The (101) surface of AgMg2AlSe4 [I-42m] (ending in half a plane of Ag over Se) was studied in r²SCAN+rVV10, where its occupied surface-state energy relative to the VBM equals 0.43 eV and its tensile surface stress τ averaged over in-plane directions equals -0.1 N/m. Within r2SCAN, a (100)-oriented surface of CsLaP₄O₁₂ [P2₁, No. 4] (O termination above half a layer of O and PO) is found to have an occupied surface-state energy relative to the VBM of 0.90 eV, an offset of the empty surface band minimum below the bulk CBM of 0.63 eV and a tensile surface stress τ averaged over in-plane directions of 0.6 N/m. A (010)-oriented surface of barium niobium oxide (Ba₅Nb₂O₁₀) [Cmc2₁, No. 36] (half a layer of Ba termination above half a layer of Ba and O) was studied in r2SCAN, where its occupied surface-state energy relative to the VBM equals 0.36 eV and its tensile surface stress τ averaged over in-plane directions equals 0.5 N/m. A (101)-oriented surface of barium tantalum oxide (Ba₂TaO₅) [Pnma, No. 62] (2 O termination above Ba) was studied in r2SCAN, where its occupied surface-state energy relative to the VBM equals 0.45 eV, its offset of the empty surface band minimum below the bulk CBM equals 0.23 eV and its tensile surface stress τ averaged over in-plane directions equals 0.1 N/m. A (111)-oriented surface of C₈H₁₀BaN₂O₇ [C2/c, No. 15] (2 H (out of CH₄O₂) termination above O, half a layer of H, CH₂O₂ (out of CH₄O₂) and H) was studied in r²SCAN+rVV10, where its occupied surface-state energy relative to the VBM equals 1.02 eV and its tensile surface stress τ averaged over in-plane directions equals -0.2 N/m. Within r2SCAN, a (100)-oriented surface of lanthanum lutetium oxide [Pnma, No. 62] (2 O termination above LaO) is found to have an occupied surface-state energy relative to the VBM of 0.12 eV, an offset of the empty surface band minimum below the bulk CBM of 0.95 eV and a tensile surface stress τ averaged over in-plane directions of 0.8 N/m. Within r2SCAN, a (001)-oriented surface of YAg(CO₃)₂ [C2/c, No. 15] (O termination above O and CO) is found to have an occupied surface-state energy relative to the VBM of 0.15 eV and a tensile surface stress τ averaged over in-plane directions of 1.8 N/m. A (101)-oriented surface of lanthanum niobium oxide (La₂NbO₅) [I4/m, No. 87] (O termination above La) was studied in r2SCAN, where its occupied surface-state energy relative to the VBM equals 0.90 eV and its tensile surface stress τ averaged over in-plane directions equals 1.9 N/m. Within r²SCAN+rVV10, a (010)-oriented surface of TcSbO₂F₈ [P2₁/c, No. 14] (half a layer of O₂F₂ termination above Tc, 2 F, F, 2 F, SbOF₂, SbOF₂, 2 F, F, 2 F, Tc, O₂F₂ and Tc) is found to have an occupied surface-state energy relative to the VBM of 0.13 eV, an offset of the empty surface band minimum below the bulk CBM of 0.85 eV and a tensile surface stress τ averaged over in-plane directions of 0.2 N/m. Within r2SCAN, a (102̄)-oriented surface of parawollastonite (calcium metasilicate) [P2₁/c, No. 14] (O (out of Ca₂O) termination above 2 Ca (out of Ca₂O) and O) is found to have an occupied surface-state energy relative to the VBM of 0.31 eV, an offset of the empty surface band minimum below the bulk CBM of 0.88 eV and a tensile surface stress τ averaged over in-plane directions of -1.0 N/m. A (0001)-oriented surface of CaSnTeO₆ [P3̄1c, No. 163] (half a layer of Ca termination above 3 O) was studied in r2SCAN, where its occupied surface-state energy relative to the VBM equals 0.24 eV and its tensile surface stress τ averaged over in-plane directions equals -1.4 N/m. A (011)-oriented surface of beta-barium metaphosphate (BaO termination above PO₂) was studied in r2SCAN, where its occupied surface-state energy relative to the VBM equals 0.65 eV, its offset of the empty surface band minimum below the bulk CBM equals 1.35 eV and its tensile surface stress τ averaged over in-plane directions equals -0.2 N/m. Within r²SCAN+U, a (11̄2)-oriented surface of Sr₆MnIn(BO₃)₆ [P1̄, No. 2] (O termination above O, 2 O, B and Sr) is found to have an occupied surface-state energy relative to the VBM of 0.25 eV, an offset of the empty surface band minimum below the bulk CBM of 0.10 eV and a tensile surface stress τ averaged over in-plane directions of -0.5 N/m. Within r²SCAN+rVV10, a (101̄1)-oriented surface of Ba₂TeSe [R3̄m, No. 166] (half a layer of Se termination above Ba) is found to have an occupied surface-state energy relative to the VBM of 0.26 eV and a tensile surface stress τ averaged over in-plane directions of -0.3 N/m. A (001)-oriented surface of KLi₃GeO₄ [P1̄, No. 2] (O termination above O and Li) was studied in r2SCAN, where its occupied surface-state energy relative to the VBM equals 0.48 eV, its offset of the empty surface band minimum below the bulk CBM equals 0.19 eV and its tensile surface stress τ averaged over in-plane directions equals -0.2 N/m. A (101̄0)-oriented surface of lanthanum nickel indium sulfide (La₃NiInS₇) [P6₃, No. 173] (S termination above S and La) was studied in r2SCAN, where its occupied surface-state energy relative to the VBM equals 0.21 eV, its offset of the empty surface band minimum below the bulk CBM equals 0.24 eV and its tensile surface stress τ averaged over in-plane directions equals 1.4 N/m. Within r²SCAN+rVV10, a (110)-oriented surface of strontium lanthanum phosphide (Sr₃LaP₃) [P2₁3, No. 198] (P termination above SrLaP₂) is found to have an occupied surface-state energy relative to the VBM of 0.36 eV, an offset of the empty surface band minimum below the bulk CBM of 0.60 eV and a tensile surface stress τ averaged over in-plane directions of -0.6 N/m. Within r²SCAN+U, a (100)-oriented surface of cobalt manganese oxide (Co₂Mn₃O₈) [Pmn2₁, No. 31] (O termination above O (out of MnO), Mn (out of MnO) and Co₂MnO₄) is found to have an occupied surface-state energy relative to the VBM of 0.22 eV, an offset of the empty surface band minimum below the bulk CBM of 0.53 eV and a tensile surface stress τ averaged over in-plane directions of 0.5 N/m. A (011)-oriented surface of yttrium copper sulfide (YCuS₂) [P2₁2₁2₁, No. 19] (Cu termination above S) was studied in r2SCAN, where its occupied surface-state energy relative to the VBM equals 0.10 eV, its offset of the empty surface band minimum below the bulk CBM equals 0.29 eV and its tensile surface stress τ averaged over in-plane directions equals 0.6 N/m. Within r2SCAN, a (100)-oriented surface of potassium triniobate [Cmcm, No. 63] (KNb₃O₈ termination above KNb₃O₈) is found to have an occupied surface-state energy relative to the VBM of 0.32 eV and a tensile surface stress τ averaged over in-plane directions of 0.2 N/m. Within r2SCAN, a (110)-oriented surface of bismuth aluminum sulfide (BiAl₂S₄) [P4/nnc, No. 126] (half a layer of Bi termination above S) is found to have an occupied surface-state energy relative to the VBM of 0.21 eV, an offset of the empty surface band minimum below the bulk CBM of 0.90 eV and a tensile surface stress τ averaged over in-plane directions of 0.1 N/m. Within r2SCAN, a (101̄)-oriented surface of Zn₂GeSiN₄ [P2₁, No. 4] (N (out of ZnN) termination above Zn (out of ZnN) and Zn) is found to have an occupied surface-state energy relative to the VBM of 0.69 eV, an offset of the empty surface band minimum below the bulk CBM of 2.12 eV and a tensile surface stress τ averaged over in-plane directions of -0.2 N/m. A (100)-oriented surface of defect chalcopyrite zinc indium selenide (Se termination above Se and ZnIn₂) was studied in r²SCAN+rVV10, where its occupied surface-state energy relative to the VBM equals 0.54 eV and its tensile surface stress τ averaged over in-plane directions equals 0.1 N/m. The (100) surface of SrGeO3 [P21/c] (ending in O over Sr) was studied in r2SCAN, where its occupied surface-state energy relative to the VBM equals 0.23 eV and its tensile surface stress τ averaged over in-plane directions equals 0.9 N/m.